Relaxed structures from a DFT study of Ti on Hf's site next to interstitial H in HfO2 (P21/c)

They can include metastable forms and reference structures, such as a clean host or a free molecule. Learned potentials proposed many of the starting structures, and made any amorphous part.

A periodic cell (HHf47O96Ti, charge -1, net moment 2 μB), relaxed in HSE06:
145
Lattice="-4.2489 10.3633 -5.2169 4.2489 10.3633 5.2169 11.0918 -5.1816 -5.2374" pbc="T T T"
Hf 7.734 5.398 -8.928
O 6.16 6.51 -7.963
O 6.654 9.017 -7.786
O 6.651 3.846 -7.728
O 8.49 6.039 -7.064
O 8.475 0.867 -7.038
O 3.346 6.037 -6.959
O 8.479 11.221 -7.039
Hf 5.096 4.969 -6.732
Hf 5.1 10.134 -6.736
Hf 7.297 2.378 -6.316
Hf 2.219 7.609 -6.328
Hf 7.287 7.555 -6.312
O 9.082 8.595 -6.074
O 9.018 -1.724 -6.037
O 3.914 3.444 -6.038
O 9.023 3.456 -6.039
O -1.2 8.634 -6.029
O 3.956 8.628 -6.033
O 10.854 -3.927 -5.351
O 5.77 6.405 -5.351
O 10.863 6.423 -5.35
O 10.839 1.247 -5.343
O 5.732 1.256 -5.343
O 0.678 6.43 -5.328
O 6.436 9.158 -5.25
O 0.62 11.625 -5.348
O 10.849 11.615 -5.346
O 5.71 11.651 -5.346
O 6.219 3.911 -5.113
O 1.107 9.11 -5.116
O 8.045 1.719 -4.43
O 8.073 6.891 -4.44
O -2.177 12.088 -4.426
O 2.924 12.097 -4.421
O 8.029 12.087 -4.426
O 2.861 7.088 -4.263
Hf 9.768 -2.374 -4.15
Hf 9.763 7.99 -4.159
Ti 4.852 8.104 -4.232
Hf -0.456 13.175 -4.151
Hf 4.65 2.808 -4.148
Hf 9.754 2.814 -4.136
Hf -0.464 7.988 -4.139
Hf 4.652 13.168 -4.142
Hf 9.742 13.164 -4.144
Hf 6.878 0.217 -3.706
Hf 11.977 0.205 -3.712
Hf 1.718 5.354 -3.673
Hf 6.847 5.434 -3.707
Hf 11.982 5.395 -3.708
H 2.724 7.91 -3.734
Hf 6.816 10.535 -3.726
Hf 1.775 10.585 -3.688
Hf 11.981 10.574 -3.712
Hf 6.869 15.758 -3.692
O 3.485 4.374 -3.472
O 8.588 -0.87 -3.428
O 8.581 4.308 -3.421
O 3.4 9.44 -3.382
O -1.637 9.486 -3.427
O 8.6 9.493 -3.435
O 3.483 14.686 -3.416
O 8.588 14.688 -3.418
O 5.299 1.328 -2.737
O 10.423 1.337 -2.734
O 0.172 6.51 -2.722
O 5.332 6.508 -2.695
O 10.428 6.519 -2.738
O 0.186 11.704 -2.727
O 5.28 11.699 -2.731
O 10.421 11.7 -2.739
O 5.313 16.89 -2.729
O 5.79 -1.332 -2.504
O 5.77 3.836 -2.515
O 10.9 3.848 -2.505
O 0.682 3.854 -2.515
O 0.658 9.013 -2.495
O 10.907 9.03 -2.51
O 5.841 9.061 -2.481
O 0.679 14.212 -2.507
O 5.787 14.209 -2.5
O 2.492 0.855 -1.811
O 7.611 0.869 -1.814
O 2.469 6.032 -1.791
O 7.644 6.073 -1.826
O 12.729 6.054 -1.814
O 2.498 11.242 -1.804
O 7.615 11.238 -1.82
O 2.51 16.421 -1.807
Hf 4.236 5.008 -1.551
Hf 4.208 10.108 -1.566
Hf 4.215 -0.21 -1.534
Hf -0.906 4.964 -1.522
Hf 9.327 4.968 -1.54
Hf -0.901 10.149 -1.529
Hf 9.317 10.147 -1.55
Hf -0.897 15.318 -1.526
Hf 4.228 15.333 -1.529
Hf 1.338 2.376 -1.089
Hf 6.438 2.376 -1.102
Hf 11.549 2.362 -1.092
Hf 1.307 7.552 -1.063
Hf 6.422 7.556 -1.123
Hf 11.544 7.558 -1.096
Hf 1.318 12.738 -1.093
Hf 6.44 12.719 -1.103
Hf 1.32 17.917 -1.084
O 3.06 3.452 -0.841
O 8.15 3.471 -0.811
O 13.268 3.459 -0.818
O 3.021 8.637 -0.785
O 8.162 8.639 -0.818
O 3.044 13.827 -0.812
O 4.856 6.444 -0.106
O 9.987 6.44 -0.123
O 4.87 11.605 -0.123
O 0.245 3.923 0.086
O 5.358 3.939 0.098
O 10.467 3.937 0.109
O 0.233 9.1 0.125
O 5.34 9.096 0.108
O 10.467 9.108 0.101
O 0.259 14.291 0.115
O 5.346 14.28 0.107
O 0.236 19.463 0.116
O 2.055 6.908 0.818
O 7.179 6.9 0.786
O 12.286 6.907 0.81
O 2.066 12.082 0.802
O 7.169 12.095 0.807
O 2.076 17.255 0.797
Hf 3.781 7.986 1.087
Hf 8.891 7.985 1.061
Hf 3.779 13.153 1.067
Hf 6.01 5.401 1.517
Hf 5.997 10.573 1.507
O 2.622 4.322 1.783
O 2.611 9.497 1.815
O 7.726 9.496 1.792
O 2.616 14.669 1.806
O 4.447 6.519 2.501
O 4.44 11.702 2.493
O 4.921 9.031 2.722
Hf 3.352 10.146 3.7

A periodic cell (HHf47O96Ti, net moment 1 μB), relaxed in HSE06:
145
Lattice="-4.2489 10.3633 -5.2169 4.2489 10.3633 5.2169 11.0918 -5.1816 -5.2374" pbc="T T T"
Hf 7.734 5.402 -8.935
O 6.169 6.523 -7.964
O 6.656 3.853 -7.732
O 6.653 9.034 -7.739
O 3.373 6.053 -7.051
O 8.488 11.234 -7.052
O 8.47 0.859 -7.043
O 8.477 6.058 -7.047
Hf 5.096 4.979 -6.753
Hf 5.082 10.139 -6.741
Hf 7.304 2.381 -6.322
Hf 2.225 7.564 -6.297
Hf 7.278 7.567 -6.301
O 9.019 -1.742 -6.049
O 3.919 3.48 -6.022
O 9.039 3.453 -6.047
O -1.205 8.647 -6.023
O 9.023 8.64 -6.041
O 3.9 8.664 -6.047
O 10.854 -3.931 -5.364
O 5.744 6.429 -5.35
O 10.86 6.427 -5.354
O 10.855 11.609 -5.353
O 10.805 1.227 -5.347
O 5.74 1.258 -5.347
O 0.629 6.449 -5.327
O 0.633 11.621 -5.343
O 5.734 11.627 -5.346
O 6.224 3.927 -5.115
O 1.108 9.109 -5.109
O 6.22 9.108 -5.135
O 8.038 1.729 -4.427
O 2.977 6.885 -4.437
O 8.057 6.904 -4.433
O -2.174 12.083 -4.421
O 2.93 12.106 -4.407
O 8.049 12.081 -4.45
Hf 9.764 -2.375 -4.151
Ti 4.623 8 -4.22
Hf 9.767 7.986 -4.157
Hf 4.661 13.183 -4.159
Hf 9.758 13.17 -4.159
Hf 4.665 2.81 -4.14
Hf 9.735 2.824 -4.132
Hf -0.463 7.993 -4.147
Hf -0.451 13.162 -4.141
Hf 6.873 0.211 -3.707
Hf 11.985 0.208 -3.706
Hf 1.786 5.419 -3.712
Hf 6.828 5.447 -3.709
Hf 11.991 5.398 -3.727
Hf 6.872 10.547 -3.73
Hf 1.807 10.551 -3.704
Hf 11.977 10.576 -3.718
Hf 6.876 15.764 -3.712
O 8.594 -0.867 -3.436
O 3.47 4.3 -3.406
O 8.57 4.326 -3.43
O -1.636 9.501 -3.422
O 3.542 9.524 -3.449
O 8.609 9.503 -3.44
O 3.491 14.692 -3.43
O 8.592 14.672 -3.435
O 5.305 1.335 -2.734
O 10.425 1.347 -2.741
O 0.168 6.501 -2.717
O 5.278 6.528 -2.7
O 10.424 6.519 -2.744
O 0.217 11.689 -2.726
O 5.313 11.709 -2.739
O 10.42 11.707 -2.744
O 5.307 16.88 -2.733
O 5.781 -1.33 -2.51
O 0.67 3.842 -2.506
O 5.785 3.849 -2.506
O 10.896 3.859 -2.527
O 0.667 9.005 -2.504
O 10.903 9.03 -2.517
O 5.849 9.071 -2.487
O 0.679 14.206 -2.504
O 5.793 14.212 -2.517
O 2.5 0.869 -1.821
O 7.615 0.879 -1.82
O 12.732 6.04 -1.844
O 2.5 6.092 -1.812
O 7.619 6.078 -1.827
O 2.505 11.169 -1.773
O 7.627 11.252 -1.834
O 2.502 16.411 -1.807
Hf 9.324 4.976 -1.553
Hf 4.31 10.219 -1.603
Hf 4.225 -0.213 -1.535
Hf -0.918 4.93 -1.538
Hf 4.231 4.969 -1.538
H 3.481 7.756 -1.526
Hf -0.904 10.164 -1.541
Hf 9.332 10.154 -1.543
Hf -0.895 15.312 -1.523
Hf 4.235 15.341 -1.534
Hf 1.334 2.378 -1.094
Hf 6.442 2.376 -1.098
Hf 11.552 2.376 -1.111
Hf 1.168 7.506 -1.093
Hf 11.544 7.549 -1.11
Hf 6.437 7.573 -1.12
Hf 1.34 12.729 -1.094
Hf 6.472 12.759 -1.1
Hf 1.331 17.918 -1.076
O 3.116 8.48 -0.985
O 13.282 3.457 -0.853
O 3.044 3.466 -0.806
O 8.156 3.471 -0.818
O 8.158 8.656 -0.813
O 3.064 13.81 -0.833
O 9.98 6.441 -0.132
O 4.85 6.455 -0.111
O 4.9 11.646 -0.137
O 0.238 3.919 0.107
O 5.357 3.938 0.1
O 10.473 3.931 0.084
O 0.254 9.089 0.098
O 5.286 9.119 0.097
O 10.471 9.104 0.095
O 0.25 14.277 0.103
O 5.366 14.308 0.098
O 0.239 19.469 0.108
O 2.047 6.92 0.778
O 7.167 6.916 0.789
O 12.299 6.896 0.772
O 2.074 12.094 0.797
O 7.196 12.082 0.788
O 2.069 17.267 0.804
Hf 3.805 7.943 1.128
Hf 8.9 7.989 1.073
Hf 3.8 13.175 1.066
Hf 6.023 5.394 1.515
Hf 6.011 10.584 1.505
O 2.633 9.496 1.725
O 2.619 4.312 1.799
O 7.716 9.489 1.795
O 2.608 14.67 1.789
O 4.443 6.513 2.499
O 4.443 11.692 2.474
O 4.919 9.016 2.717
Hf 3.362 10.153 3.678

A periodic cell (HHf47O96Ti, charge -1), relaxed in HSE06:
145
Lattice="-4.2489 10.3633 -5.2169 4.2489 10.3633 5.2169 11.0918 -5.1816 -5.2374" pbc="T T T"
Hf 7.742 5.396 -8.938
O 6.162 6.517 -7.972
O 6.642 3.851 -7.726
O 6.648 9.04 -7.721
O 3.384 6.072 -7.089
O 8.467 6.081 -7.06
O 8.494 11.253 -7.064
O 8.422 0.832 -7.01
Hf 5.088 4.976 -6.753
Hf 5.096 10.15 -6.745
Hf 7.29 2.372 -6.314
Hf 2.229 7.559 -6.328
Hf 7.285 7.57 -6.311
O 9 -1.741 -6.017
O 3.898 3.481 -6.02
O 9.001 3.464 -6.034
O -1.178 8.639 -5.996
O 3.931 8.649 -5.996
O 9.012 8.673 -6.031
O 10.858 -3.927 -5.363
O 5.776 6.434 -5.373
O 10.86 6.456 -5.361
O 10.861 11.623 -5.358
O 5.725 1.26 -5.339
O 10.844 1.26 -5.335
O 0.696 6.476 -5.317
O 0.636 11.607 -5.329
O 5.742 11.612 -5.346
O 6.206 3.927 -5.112
O 1.145 9.107 -5.109
O 6.168 9.075 -5.089
O 3.214 6.811 -4.552
O 8.044 1.717 -4.424
O 8.073 6.899 -4.443
O -2.177 12.087 -4.419
O 2.954 12.055 -4.437
O 8.048 12.07 -4.444
Hf 9.77 2.811 -4.156
Ti 4.57 8.004 -4.214
Hf 9.771 8 -4.157
Hf 9.757 13.165 -4.153
Hf 9.759 -2.381 -4.149
Hf 4.637 2.832 -4.132
Hf -0.399 7.973 -4.089
Hf -0.458 13.17 -4.133
Hf 4.654 13.171 -4.142
Hf 6.869 0.219 -3.708
Hf 11.993 0.24 -3.734
Hf 6.843 5.441 -3.728
Hf 11.992 5.398 -3.731
Hf 1.766 10.569 -3.706
Hf 6.85 10.555 -3.705
Hf 11.996 10.581 -3.708
Hf 6.872 15.755 -3.723
Hf 1.782 5.536 -3.622
O 3.517 9.374 -3.467
O 8.574 -0.892 -3.406
O 3.476 4.339 -3.407
O 8.575 4.318 -3.435
O -1.654 9.482 -3.412
O 8.582 9.493 -3.425
O 3.482 14.666 -3.406
O 8.58 14.659 -3.428
H 1.746 7.464 -3.2
O 10.422 6.512 -2.753
O 5.284 6.589 -2.781
O 5.307 1.341 -2.728
O 10.419 1.336 -2.734
O -0.039 6.435 -2.671
O 0.213 11.717 -2.732
O 5.297 11.702 -2.74
O 10.406 11.701 -2.746
O 5.31 16.879 -2.733
O 5.794 -1.338 -2.504
O 0.666 3.849 -2.493
O 10.894 3.848 -2.517
O 5.79 3.858 -2.505
O 10.882 9.023 -2.516
O 0.596 9.127 -2.467
O 5.817 9.07 -2.485
O 0.682 14.221 -2.496
O 5.79 14.213 -2.503
O 2.538 11.221 -1.854
O 2.501 0.855 -1.807
O 7.617 0.867 -1.818
O 7.599 6.064 -1.836
O 12.734 6.055 -1.844
O 7.614 11.253 -1.82
O 2.527 16.429 -1.813
O 2.438 5.915 -1.686
Hf 9.316 4.965 -1.562
Hf 4.222 -0.226 -1.522
Hf -0.911 4.957 -1.497
Hf 4.227 4.958 -1.528
Hf 4.252 10.125 -1.54
Hf -0.931 10.164 -1.507
Hf 9.326 10.153 -1.541
Hf -0.886 15.334 -1.529
Hf 4.243 15.337 -1.515
Hf 1.326 7.562 -1.194
Hf 1.334 2.381 -1.098
Hf 6.439 2.372 -1.1
Hf 11.556 2.374 -1.105
Hf 11.546 7.549 -1.112
Hf 6.423 7.571 -1.129
Hf 1.349 12.73 -1.099
Hf 6.439 12.75 -1.086
Hf 1.349 17.925 -1.073
O 3.087 3.412 -0.822
O 8.15 3.465 -0.813
O 13.266 3.471 -0.824
O 3.049 8.631 -0.844
O 8.152 8.65 -0.815
O 3.051 13.836 -0.809
O 4.879 6.437 -0.137
O 9.976 6.433 -0.139
O 4.884 11.613 -0.129
O 0.238 3.918 0.122
O 5.368 3.922 0.112
O 10.46 3.917 0.092
O 0.228 9.115 0.109
O 5.345 9.103 0.108
O 10.462 9.106 0.099
O 0.249 14.29 0.106
O 5.346 14.331 0.119
O 0.238 19.466 0.111
O 2.064 6.918 0.78
O 7.186 6.898 0.778
O 12.295 6.881 0.768
O 2.095 12.06 0.768
O 7.178 12.092 0.805
O 2.091 17.251 0.802
Hf 3.77 7.977 1.066
Hf 8.896 7.985 1.065
Hf 3.807 13.196 1.085
Hf 6.02 5.404 1.517
Hf 6.006 10.575 1.518
O 2.621 4.319 1.791
O 2.617 9.49 1.796
O 7.728 9.487 1.804
O 2.57 14.622 1.83
O 4.457 6.52 2.483
O 4.45 11.699 2.484
O 4.927 9.03 2.722
Hf 3.36 10.147 3.686

A periodic cell (HHf47O96Ti, charge -2, net moment 1 μB), relaxed in HSE06:
145
Lattice="-4.2489 10.3633 -5.2169 4.2489 10.3633 5.2169 11.0918 -5.1816 -5.2374" pbc="T T T"
Hf 7.733 5.404 -8.919
O 6.161 6.518 -7.96
O 6.646 3.85 -7.723
O 6.645 9.024 -7.743
O 8.488 0.864 -7.049
O 3.36 6.044 -7.029
O 8.472 6.051 -7.044
O 8.481 11.233 -7.04
Hf 5.081 4.964 -6.734
Hf 5.074 10.106 -6.708
Hf 7.296 2.363 -6.319
Hf 2.243 7.568 -6.261
Hf 7.264 7.567 -6.288
O 9.035 8.629 -6.053
O 9.015 -1.711 -6.027
O 3.893 3.468 -6.019
O 9.006 3.453 -6.04
O 3.938 8.613 -5.994
O -1.223 8.65 -6.02
O 5.768 6.397 -5.355
O 10.866 6.434 -5.363
O 0.614 11.625 -5.357
O 5.723 11.633 -5.352
O 10.85 11.617 -5.354
O 10.854 -3.918 -5.349
O 5.736 1.239 -5.348
O 10.84 1.25 -5.35
O 0.612 6.441 -5.338
O 6.265 9.118 -5.157
O 6.216 3.891 -5.118
O 1.086 9.114 -5.115
O 8.042 1.697 -4.43
O 2.908 6.917 -4.383
O 8.079 6.897 -4.439
O -2.175 12.075 -4.426
O 8.055 12.101 -4.448
O 2.889 12.161 -4.419
Hf 9.776 7.992 -4.164
Hf 9.763 -2.374 -4.145
Hf 4.642 2.797 -4.148
Hf 9.75 2.798 -4.137
Hf -0.458 7.988 -4.137
Hf -0.46 13.173 -4.145
Hf 4.647 13.17 -4.137
Hf 9.756 13.172 -4.143
Ti 4.621 7.995 -4.014
Hf 6.864 0.195 -3.698
Hf 11.971 0.207 -3.706
Hf 1.768 5.419 -3.704
Hf 6.872 5.409 -3.735
Hf 11.988 5.39 -3.716
Hf 1.773 10.596 -3.718
Hf 6.865 10.561 -3.742
Hf 11.988 10.572 -3.716
Hf 6.866 15.762 -3.7
O 3.523 9.646 -3.552
O 8.653 9.533 -3.468
O 8.578 -0.891 -3.402
O 3.459 4.292 -3.413
O 8.589 4.296 -3.423
O -1.651 9.482 -3.41
O 3.479 14.696 -3.429
O 8.586 14.676 -3.42
O 5.295 1.313 -2.744
O 10.419 1.332 -2.736
O 5.369 6.413 -2.748
O 0.176 6.51 -2.727
O 10.433 6.514 -2.749
O 0.171 11.702 -2.733
O 5.321 11.714 -2.749
O 10.439 11.703 -2.743
O 5.301 16.875 -2.74
O 5.778 -1.342 -2.5
O 0.667 3.831 -2.5
O 5.781 3.814 -2.52
O 10.899 3.849 -2.503
O 0.663 9.027 -2.502
O 10.917 9.025 -2.51
O 6.022 9.128 -2.53
O 0.676 14.208 -2.511
O 5.781 14.215 -2.504
H 4.202 8.073 -2.133
O 2.496 0.868 -1.835
O 7.6 0.853 -1.798
O 2.49 6.062 -1.794
O 7.64 6.075 -1.835
O 12.737 6.072 -1.826
O 2.502 11.235 -1.845
O 7.663 11.28 -1.847
O 2.501 16.428 -1.824
Hf 4.228 4.979 -1.55
Hf 4.197 9.993 -1.644
Hf 9.316 10.139 -1.55
Hf 4.215 -0.225 -1.542
Hf -0.889 4.957 -1.533
Hf 9.318 4.972 -1.544
Hf -0.908 10.148 -1.525
Hf -0.894 15.317 -1.527
Hf 4.227 15.341 -1.536
Hf 6.371 7.575 -1.166
Hf 1.334 2.37 -1.098
Hf 6.438 2.377 -1.109
Hf 11.548 2.375 -1.1
Hf 1.309 7.563 -1.067
Hf 11.55 7.558 -1.101
Hf 1.343 12.716 -1.111
Hf 6.423 12.706 -1.113
Hf 1.319 17.916 -1.09
O 3.04 3.459 -0.812
O 8.159 3.461 -0.827
O 13.265 3.475 -0.805
O 8.154 8.642 -0.826
O 3.047 13.827 -0.82
O 2.833 8.819 -0.628
O 4.831 6.443 -0.125
O 9.99 6.437 -0.132
O 4.882 11.581 -0.138
O 0.239 3.923 0.109
O 5.347 3.942 0.09
O 10.462 3.929 0.106
O 0.186 9.105 0.131
O 5.321 9.061 0.087
O 10.465 9.094 0.106
O 0.254 14.288 0.104
O 5.352 14.289 0.102
O 0.238 19.472 0.117
O 2.058 6.879 0.808
O 7.163 6.898 0.755
O 12.299 6.894 0.786
O 2.081 12.063 0.784
O 7.184 12.055 0.779
O 2.071 17.256 0.792
Hf 3.756 8.001 1.085
Hf 8.879 7.974 1.058
Hf 3.8 13.153 1.058
Hf 6.003 5.412 1.499
Hf 5.987 10.565 1.485
O 2.606 4.303 1.804
O 7.706 9.472 1.792
O 2.612 14.654 1.799
O 2.577 9.464 1.884
O 4.435 6.515 2.493
O 4.436 11.685 2.48
O 4.913 9.028 2.714
Hf 3.351 10.148 3.707

A periodic cell (HHf47O96Ti, charge -2, net moment 1 μB), relaxed in HSE06:
145
Lattice="-4.2489 10.3633 -5.2169 4.2489 10.3633 5.2169 11.0918 -5.1816 -5.2374" pbc="T T T"
Hf 7.738 5.398 -8.932
O 6.162 6.52 -7.974
O 6.637 3.853 -7.721
O 6.65 9.036 -7.739
O 3.405 6.085 -7.135
O 8.466 6.077 -7.056
O 8.491 11.242 -7.061
O 8.427 0.834 -7.012
Hf 5.083 4.977 -6.749
Hf 5.088 10.138 -6.745
Hf 7.292 2.373 -6.311
Hf 2.252 7.547 -6.308
Hf 7.284 7.575 -6.309
O 9.009 -1.742 -6.032
O 3.895 3.486 -6.015
O 9.004 3.465 -6.037
O -1.192 8.646 -5.996
O 3.894 8.689 -6.043
O 9.026 8.659 -6.039
O 10.858 -3.928 -5.366
O 5.797 6.418 -5.371
O 10.86 6.456 -5.355
O 10.856 11.622 -5.356
O 5.73 1.252 -5.341
O 10.845 1.257 -5.341
O 0.664 6.483 -5.313
O 0.639 11.605 -5.334
O 5.73 11.623 -5.348
O 6.206 3.918 -5.104
O 1.134 9.103 -5.106
O 6.215 9.104 -5.131
O 3.191 6.694 -4.625
O 8.046 1.721 -4.429
O 8.074 6.903 -4.436
O -2.18 12.083 -4.412
O 2.939 12.094 -4.424
O 8.046 12.065 -4.449
Hf 9.764 -2.376 -4.156
Hf 9.775 2.81 -4.161
Ti 4.621 7.968 -4.227
Hf 9.77 7.998 -4.156
Hf 9.752 13.162 -4.154
Hf 4.639 2.825 -4.126
Hf -0.408 7.978 -4.095
Hf -0.454 13.16 -4.132
Hf 4.654 13.176 -4.141
Hf 6.87 0.217 -3.708
Hf 11.994 0.236 -3.738
Hf 6.845 5.436 -3.714
Hf 11.995 5.4 -3.733
Hf 6.844 10.547 -3.712
Hf 1.797 10.558 -3.697
Hf 11.994 10.583 -3.706
Hf 6.875 15.761 -3.73
Hf 1.816 5.549 -3.634
O 8.586 -0.876 -3.433
O 3.472 4.298 -3.378
O 8.583 4.314 -3.432
O -1.662 9.482 -3.41
O 3.515 9.488 -3.447
O 8.59 9.5 -3.43
O 3.487 14.678 -3.403
O 8.58 14.652 -3.434
H 1.821 7.471 -3.146
O 10.429 6.515 -2.752
O 5.3 1.33 -2.731
O 10.427 1.341 -2.741
O -0.022 6.444 -2.679
O 5.297 6.496 -2.705
O 0.203 11.72 -2.72
O 5.309 11.712 -2.739
O 10.408 11.705 -2.745
O 5.313 16.876 -2.733
O 5.788 -1.334 -2.513
O 0.655 3.829 -2.492
O 5.804 3.835 -2.501
O 10.903 3.849 -2.521
O 10.885 9.026 -2.516
O 0.593 9.121 -2.474
O 5.84 9.06 -2.484
O 0.685 14.224 -2.494
O 5.794 14.219 -2.504
O 2.5 0.85 -1.813
O 7.622 0.887 -1.831
O 12.733 6.049 -1.841
O 7.634 6.079 -1.835
O 2.521 11.234 -1.82
O 7.622 11.258 -1.825
O 2.523 16.432 -1.806
O 2.435 5.883 -1.665
Hf 9.325 4.963 -1.561
Hf 4.237 10.114 -1.57
Hf 4.228 -0.23 -1.523
Hf -0.899 4.958 -1.509
Hf 4.239 4.955 -1.519
Hf -0.924 10.169 -1.512
Hf 9.322 10.151 -1.541
Hf -0.887 15.332 -1.53
Hf 4.247 15.345 -1.51
Hf 1.337 7.552 -1.204
Hf 1.341 2.377 -1.101
Hf 6.441 2.369 -1.097
Hf 11.551 2.368 -1.108
Hf 6.419 7.561 -1.125
Hf 11.552 7.552 -1.115
Hf 1.345 12.737 -1.093
Hf 6.436 12.747 -1.089
Hf 1.343 17.926 -1.071
O 3.091 3.389 -0.814
O 8.152 3.475 -0.81
O 13.267 3.463 -0.832
O 3.053 8.619 -0.843
O 8.155 8.65 -0.812
O 3.052 13.843 -0.807
O 4.875 6.437 -0.106
O 9.984 6.434 -0.138
O 4.884 11.62 -0.131
O 0.244 3.918 0.115
O 5.368 3.928 0.116
O 10.467 3.916 0.087
O 0.23 9.118 0.105
O 5.346 9.099 0.107
O 10.468 9.102 0.097
O 0.248 14.295 0.11
O 5.353 14.333 0.116
O 0.231 19.467 0.114
O 2.063 6.92 0.789
O 7.191 6.894 0.781
O 12.304 6.883 0.754
O 2.088 12.077 0.784
O 7.184 12.077 0.795
O 2.078 17.261 0.807
Hf 3.772 7.975 1.067
Hf 8.9 7.986 1.069
Hf 3.813 13.196 1.084
Hf 6.02 5.405 1.524
Hf 6.003 10.572 1.509
O 2.625 4.318 1.789
O 2.62 9.496 1.79
O 7.72 9.477 1.804
O 2.575 14.635 1.819
O 4.453 6.521 2.495
O 4.448 11.688 2.479
O 4.924 9.026 2.723
Hf 3.36 10.146 3.684
